clean (001) face of HfO<sub>2</sub> in the monoclinic phase, N atom (bonded to 2 H and N, and to Hf of the surface; donating an H bond to O; one of 2 alike) of intact adsorbed N2H4, coverage 0.95 × 10¹⁴ cm⁻²
functional: HSE06 ΔSCF on r2SCAN+rVV10 geometries
remark: its lab check passed, but had no case like this; the surface is metastable, as it has a lower form
N 1s BE (vs. E<sub>vac</sub> of the adsorbate-free surface, one-point calibration to experiment): 407.09 eV

hydroxylated α-Al2O3(0001), with 15.3 bridging OH per nm², N atom (bonded to 2 C and Al; accepting an H bond from O; one of 3 alike) of intact adsorbed Al(NMe2)3, coverage 0.73 per nm²
functional: PBEsol ΔSCF on r2SCAN+rVV10 geometries
remark: its lab check passed, but had no case like this
N 1s BE (vs. E<sub>vac</sub> of the adsorbate-free surface, one-point calibration to experiment): 401.89 eV

O-covered Mo(110) (0.50 ML, threefold sites, 2×1), N atom (in C8H21N2Si; bonded to H, C and Si) of reacted SiH2(NHtBu)2 (split into C8H21N2Si (on O) and H (on Mo)), coverage 0.55 × 10¹⁴ cm⁻²
functional: r2SCAN ΔSCF on r2SCAN+rVV10 geometries
remark: its lab check passed, but had no case like this; other products may be lower
N 1s binding energy (referenced to the Fermi level, calibrated to one measured line): 398.50 eV

Si(100)-p(2×2) (clean, buckled dimers), N atom (in C6H18N3Ti; bonded to 2 C and Ti, and to Si of the surface) of the adsorbed product of the step Ti(NMe2)4 → Ti(NMe2)3* + NMe2*, coverage 0.85 × 10¹⁴ cm⁻²
functional: HSE06 ΔSCF on r2SCAN+rVV10 geometries
remark: its lab check passed, but had no case like this; the product may have lower forms
N 1s BE (vs. E<sub>vac</sub> of the adsorbate-free surface, one-point calibration to experiment): 404.67 eV

clean TiN(100) slab, surface N atom (bonded to 5 Ti, and to Al of the adsorbate; level with the adsorbate-free surface's top heavy atom) beside the adsorbed product of the step AlEt3 → AlEt2* + Et*, coverage 0.86 × 10¹⁴ cm⁻²
functional: PBEsol ΔSCF on r2SCAN+rVV10 geometries
remark: its lab check passed, but had no case like this; the product may have lower forms
N 1s binding energy (referenced to the Fermi level, calibrated to one measured line): 397.38 eV
ΔBE(N 1s) vs. the substrate peak: -0.05 eV

bare (111)-oriented platinum surface, N atom (in N2; bonded to N) of reacted N2O (split into N2 (on Pt) and O (on Pt)), coverage 0.94 × 10¹⁴ cm⁻²
functional: PBEsol ΔSCF on r2SCAN+rVV10 geometries
remark: other products may be lower
N 1s binding energy (referenced to the Fermi level, calibrated to one measured line): 399.35 eV

GaN(10-10), with one NH2 on each top Ga and one H on each top N, N atom (in H3N2; bonded to 2 H and N; accepting an H bond from N, donating an H bond to N) of the adsorbed product of the step NH2* + N2H4 → NHNH2* + NH3, coverage 1.01 per nm²
functional: HSE06 ΔSCF on r2SCAN+rVV10 geometries
remark: its lab check passed, but had no case like this; the product may have lower forms
N 1s BE (vs. E<sub>vac</sub> of the adsorbate-free surface, one-point calibration to experiment): 403.89 eV
ΔBE(N 1s) vs. the substrate peak: 2.70 eV

bare (111)-oriented aluminum surface, N atom (bonded to 2 C and Zr, and to Al of the surface; one of 2 alike) of intact adsorbed ZrCp(NMe2)3, coverage 0.91 × 10¹⁴ cm⁻²
functional: RPBE ΔSCF on r2SCAN+rVV10 geometries
remark: its lab check passed, but had no case like this; partly dissociated, with a bond stretched by over 18%
N 1s binding energy (referenced to the Fermi level, calibrated to one measured line): 398.58 eV

β-Si<sub>3</sub>N<sub>4</sub> (0001) surface without adsorbates, N atom (in C5H16NSi2; bonded to H and 2 Si, and to Si of the surface; donating an H bond to N) of reacted SiMe3(NHSiMe3) (split into C5H16NSi2 (on N and Si) and CH3 (on Si)), coverage 0.67 × 10¹⁴ cm⁻²
functional: PBEsol ΔSCF on r2SCAN+rVV10 geometries
remark: its lab check passed, but had no case like this; the surface is metastable, as it has a lower form; other products may be lower
N 1s BE (vs. E<sub>vac</sub> of the adsorbate-free surface, one-point calibration to experiment): 404.57 eV
ΔBE(N 1s) vs. the substrate peak: 1.75 eV

monoclinic ZrO2(010) between TiN(001) electrodes with 5.5 more O per nm², N atom (bonded to 5 Ti at 2.06 to 2.10 Å; 2.2 Å from the defect's centre; 4.3 Å into the electrode from the electrode's outer plane) at a Ti vacancy (4.3 Å into the electrode from the electrode's outer plane) in a stack
functional: PBEsol ΔSCF on r2SCAN geometries
remark: atoms' shifts narrowly missed their lab check; one small model of the interface
N 1s BE (vs. E<sub>F</sub>, calibrated to one measured line): 396.77 eV
ΔE<sub>B</sub>(N 1s) relative to the electrode-interior average without the defect: -0.63 eV
N 1s binding energy shift due to initial-state effects, relative to the line averaged over the electrode interior before the defect is introduced: -0.58 eV
final-state shift ΔE<sub>final</sub>(N 1s) from the defect-free electrode-interior average: -0.05 eV

bare (111)-oriented copper surface, N atom (bonded to 2 C and Mo, and to Cu of the surface; one of 2 alike) of intact adsorbed Mo(NtBu)2(NMe2)2, coverage 0.67 × 10¹⁴ cm⁻²
functional: PBEsol ΔSCF on r2SCAN+rVV10 geometries
remark: its lab check passed, but had no case like this
N 1s binding energy (referenced to the Fermi level, calibrated to one measured line): 398.75 eV

InGaZnO<sub>4</sub> (amorphous, 6.9 surface OH per nm²), N atom (in C8H18N2W; bonded to C and W) of the adsorbed product of the step O-H* + O-W(NtBu)2(NMe2)* → (O)2W(NtBu)2* + HNMe2 (earlier: W(NtBu)2(NMe2)2 binds at O-H and loses NMe2 as HNMe2), coverage 0.86 × 10¹⁴ cm⁻²
functional: r2SCAN ΔSCF on r2SCAN+rVV10 geometries
remark: its lab check passed, but had no case like this; one small patch, and a learned potential made the glass; the surface is metastable, as it has a lower form; the product may have lower forms
N 1s BE (vs. E<sub>vac</sub> of the adsorbate-free surface, one-point calibration to experiment): 402.00 eV

Ta<sub>2</sub>O<sub>5</sub> (amorphous, 4.7 surface OH per nm²), N atom (in C9H24N3Zr; bonded to 2 C and Zr; N-C 1.45 Å, N-Zr 2.03 Å; one of 2 alike) of the adsorbed product of the step O-H* + Zr(NEtMe)4 → O-Zr(NEtMe)3* + HNEtMe, coverage 0.79 × 10¹⁴ cm⁻²
functional: PBEsol ΔSCF on r2SCAN+rVV10 geometries
remark: its lab check passed, but had no case like this; one small patch, and a learned potential made the glass; the surface is metastable, as it has a lower form; the product may have lower forms
N 1s BE (vs. E<sub>vac</sub> of the adsorbate-free surface, one-point calibration to experiment): 402.49 eV

clean NiSi(010) surface (indexed in Pnma with b as the shortest axis), N atom (bonded to 2 C and W, and to Si of the surface; one of 2 alike) of intact adsorbed W(NtBu)2(NMe2)2, coverage 0.44 × 10¹⁴ cm⁻²
functional: PBEsol ΔSCF on r2SCAN+rVV10 geometries
remark: its lab check passed, but had no case like this; the thin slab distorts; the surface is metastable, as it has a lower form; partly dissociated, with a bond stretched by over 18%
N 1s binding energy (referenced to the Fermi level, calibrated to one measured line): 399.32 eV

dried amorphous SiO<sub>2</sub> surface with strained, exposed Si and a free OH density of 1.4 nm⁻², N atom (bonded to H, C and Si; accepting an H bond from O, donating an H bond to O) of intact adsorbed SiH2(NHtBu)2, coverage 0.69 × 10¹⁴ cm⁻²
functional: r2SCAN ΔSCF on r2SCAN+rVV10 geometries
remark: its lab check passed, but had no case like this; one small patch, and a learned potential made the glass; the surface is metastable, as it has a lower form
N 1s BE (vs. E<sub>vac</sub> of the adsorbate-free surface, one-point calibration to experiment): 404.73 eV

hydroxylated monoclinic ZrO2(-111), with 4.5 bridging OH per nm², N atom (bonded to 2 H and N; donating an H bond to O) of intact adsorbed N2H4, coverage 0.75 per nm²
functional: HSE06 ΔSCF on r2SCAN+rVV10 geometries
remark: its lab check passed, but had no case like this
N 1s BE (vs. E<sub>vac</sub> of the adsorbate-free surface, one-point calibration to experiment): 405.03 eV

bare (111)-oriented rhodium surface, N atom (bonded to 3 C and Al) of intact adsorbed AlH3(NMe3), coverage 1.01 × 10¹⁴ cm⁻²
functional: PBEsol ΔSCF on r2SCAN+rVV10 geometries
remark: its lab check passed, but had no case like this; partly dissociated, with a bond stretched by over 18%; the hole is probably overscreened in this small cell
N 1s binding energy (referenced to the Fermi level, calibrated to one measured line): 402.21 eV

clean GaAs(110) slab, N atom (bonded to 2 C and Sn; one of 2 alike) of intact adsorbed Sn(NMe2)4, coverage 0.74 × 10¹⁴ cm⁻²
functional: HSE06 ΔSCF on r2SCAN+rVV10 geometries
remark: its lab check passed, but had no case like this; partly dissociated, with a bond stretched by over 18%
N 1s BE (vs. E<sub>vac</sub> of the adsorbate-free surface, one-point calibration to experiment): 402.49 eV

hydroxylated anatase TiO2(001), with 4.7 terminal OH per nm², N atom (bonded to 2 C and Hf; one of 2 alike) of intact adsorbed HfCp(NMe2)3, coverage 0.78 per nm²
functional: HSE06 ΔSCF on r2SCAN+rVV10 geometries
remark: its lab check passed, but had no case like this; the real surface's full reconstruction is left out; at best metastable, as a reacted form is lower
N 1s BE (vs. E<sub>vac</sub> of the adsorbate-free surface, one-point calibration to experiment): 402.98 eV

TiN(111)/orthorhombic Hf<sub>0.5</sub>Zr<sub>0.5</sub>O<sub>2</sub>/TiN(111) stack with 5.6 additional O atoms per nm², added N atom (bonded to 3 Ti at 2.08 to 2.26 Å and 2 Hf at 2.09 to 2.25 Å; 1.5 Å outside the electrode's outer plane that the polarization points towards) at N on O's site (1.5 Å outside the electrode's outer plane that the polarization points towards) in a stack
functional: LAK ΔSCF on r2SCAN geometries
remark: atoms' shifts narrowly missed their lab check; one small model of the interface; the oxide has a head-to-head domain wall
N 1s BE (vs. E<sub>F</sub>, calibrated to one measured line): 397.19 eV
ΔE<sub>B</sub>(N 1s) relative to the electrode-interior average without the defect: 0.29 eV

hydroxylated bixbyite In2O3(111), with 3.4 bridging OH per nm², N atom (in C9H17N2Zr; bonded to 2 C and Zr, and to In of the surface) of the adsorbed product of the step O-H* + ZrCp(NMe2)3 → O-Zr(C5H5)(NMe2)2* + HNMe2, coverage 0.56 per nm²
functional: r2SCAN ΔSCF on r2SCAN+rVV10 geometries
remark: its lab check passed, but had no case like this; the product may have lower forms
N 1s BE (vs. E<sub>vac</sub> of the adsorbate-free surface, one-point calibration to experiment): 402.73 eV

bare (111)-oriented palladium surface, N atom (in C6H18N3Si; bonded to 2 C and Si, and to Pd of the surface; one of 2 alike) of reacted SiH(NMe2)3 (split into C6H18N3Si (on Pd) and H (on Pd)), coverage 0.95 × 10¹⁴ cm⁻²
functional: RPBE ΔSCF on r2SCAN+rVV10 geometries
remark: its lab check passed, but had no case like this; other products may be lower
N 1s binding energy (referenced to the Fermi level, calibrated to one measured line): 398.64 eV

clean C54-TiSi<sub>2</sub>(001), N atom (in C9H17N2Zr; bonded to 2 C and Zr) of reacted ZrCp(NMe2)3 (split into C9H17N2Zr (on Si and Ti) and C2H6N (on Ti)), coverage 0.64 × 10¹⁴ cm⁻²
functional: RPBE ΔSCF on r2SCAN+rVV10 geometries
remark: its lab check passed, but had no case like this; the thin slab distorts; the surface is metastable, as it has a lower form; other products may be lower
N 1s binding energy (referenced to the Fermi level, calibrated to one measured line): 397.83 eV

Ir(111) slab with a p(2×2) array of O adatoms in threefold fcc positions (¼ monolayer), N atom (bonded to H, and to 3 Ir of the surface) of intact adsorbed NH, coverage 0.98 × 10¹⁴ cm⁻²
functional: PBEsol ΔSCF on r2SCAN+rVV10 geometries
N 1s binding energy (referenced to the Fermi level, calibrated to one measured line): 398.30 eV